Computed values

ωB97M-V//ωB97X-D3(BJ) predicts that the pre-reaction complex of the gas-phase protolysis SiH<sub>2</sub>Cl<sub>2</sub> + HN(CH<sub>3</sub>)<sub>2</sub> → SiHCl<sub>2</sub>N(CH<sub>3</sub>)<sub>2</sub> + H<sub>2</sub> (S = 0) (remark: not checked against measurements) has a 298 K enthalpy referenced to the isolated reactants of -37.6 kJ mol⁻¹.

r2SCAN-D4//ωB97X-D3(BJ) (ωB97X-V for some structures) predicts that an intermediate of the gas-phase oxidative addition Ru(PhEt) + H2 → RuH2(PhEt) (triplet, with both the old and the new bonds; PhEt: ethylbenzene) (remark: not checked against measurements) has a 298 K enthalpy referenced to the isolated reactants of -97.8 kJ mol⁻¹.

PW6B95-D3(BJ)//ωB97X-D3(BJ) gives the reactant complex of the gas-phase protolysis MoF5 + HI → MoF4I + HF (doublet) (remark: not checked against measurements) a 298 K enthalpy referenced to the isolated reactants of -24.1 kJ mol⁻¹.

PBE0-D3(BJ)//ωB97X-D3(BJ) gives an intermediate in the gas-phase ligand-exchange reaction Rh(CH<sub>2</sub>CHCH<sub>2</sub>)(CO)<sub>2</sub> + AlH<sub>3</sub> → RhH(CO)<sub>2</sub> + AlH<sub>2</sub>(CH<sub>2</sub>CHCH<sub>2</sub>) (S = 0, new bonds formed and old bonds not yet broken) (remark: not checked against measurements) a 298 K enthalpy referenced to the isolated reactants of -80.4 kJ mol⁻¹.

r2SCAN-D4//ωB97X-D3(BJ) gives the post-reactive complex for RuCl2(CO)3 + Si2H6 → RuHCl(CO)3 + SiH3SiH2Cl (ligand exchange, gas phase) (singlet state) (remark: not checked against measurements) a 298 K enthalpy referenced to the isolated reactants of -90.1 kJ mol⁻¹.

PW6B95-D3(BJ)//ωB97X-D3(BJ) gives an intermediate in the gas-phase ligand-exchange reaction TaF<sub>5</sub> + AlI<sub>3</sub> → TaF<sub>4</sub>I + AlFI<sub>2</sub> (S = 0, new bonds formed and old bonds not yet broken) (remark: not checked against measurements) a 298 K enthalpy referenced to the isolated reactants of -108.8 kJ mol⁻¹.

r2SCAN-D4//ωB97X-D3(BJ) predicts that an intermediate in the gas-phase ligand-exchange reaction Al(CH<sub>3</sub>)<sub>2</sub>Cl + Zn(C<sub>2</sub>H<sub>5</sub>)<sub>2</sub> → Al(C<sub>2</sub>H<sub>5</sub>)(CH<sub>3</sub>)<sub>2</sub> + Zn(C<sub>2</sub>H<sub>5</sub>)Cl (S = 0, new bonds formed and old bonds not yet broken) (remark: not checked against measurements) has a 298 K enthalpy referenced to the isolated reactants of -70.7 kJ mol⁻¹.

ωB97M-V//ωB97X-D3(BJ) gives an intermediate in the gas-phase ligand-exchange reaction MoO<sub>2</sub>F<sub>2</sub> + BH<sub>3</sub> → MoH(O)<sub>2</sub>F + BH<sub>2</sub>F (singlet, whose only reacting bonds are the old Mo-F and the new Mo-H, off the path) (remark: not checked against measurements) a 298 K enthalpy referenced to the isolated reactants of -89.2 kJ mol⁻¹.

r2SCAN-D4//ωB97X-D3(BJ) predicts that the gas-phase reactant complex for MoO<sub>2</sub>Br<sub>2</sub> + Si(OOH)(OSiH<sub>3</sub>)<sub>3</sub> → MoO(OOSi(OSiH<sub>3</sub>)<sub>3</sub>)(OH)Br<sub>2</sub> (singlet; second reactant: a molecular model of a hydroperoxide; surface modeled: silica) (remark: not checked against measurements) has a 298 K enthalpy referenced to the isolated reactants of -42.6 kJ mol⁻¹.

r2SCAN-D4//ωB97X-D3(BJ) gives the reactant complex of the gas-phase reaction Al(CH3CH(CH3)O)(CH3)2 + SiH(OSiH3)3 → AlH(CH3CH(CH3)O)(CH3) + Si(CH3)(OSiH3)3 (singlet; second reactant: a molecular model of a hydride; surface modeled: silica) (remark: not checked against measurements) a 298 K enthalpy referenced to the isolated reactants of -95.1 kJ mol⁻¹.

PBE0-D3(BJ)//ωB97X-D3(BJ) predicts that the reactant complex of the gas-phase reaction Al(CH3CH(CH3)O)(CH3)2 + SiH(NH2)3 → AlH(CH3CH(CH3)O)(CH3) + Si(CH3)(NH2)3 (singlet; second reactant: a molecular model of a hydride on nitride; surface modeled: silicon nitride) (remark: not checked against measurements) has a 298 K enthalpy referenced to the isolated reactants of -111.3 kJ mol⁻¹.

r2SCAN-D4//ωB97X-D3(BJ) predicts that the precursor complex in the gas-phase ligand metathesis of MoCl<sub>5</sub> with Zn(C<sub>2</sub>H<sub>5</sub>)<sub>2</sub> giving Mo(C<sub>2</sub>H<sub>5</sub>)Cl<sub>4</sub> and Zn(C<sub>2</sub>H<sub>5</sub>)Cl (doublet spin state) (remark: not checked against measurements) has a 298 K enthalpy referenced to the isolated reactants of -26.3 kJ mol⁻¹.